Calculated properties

low-density a-InGaZnO$_{4}$ model with ρ = 5.53 g·cm⁻³, In atom (bonded to 5 O at 2.10 to 2.27 Å), non-defective cell, melt-quench realization 4 by LAK on r²SCAN geometries (remark: such values missed their lab check, which had only other elements; a learned potential made the glass) -> QCC C_Q for In-115 251 MHz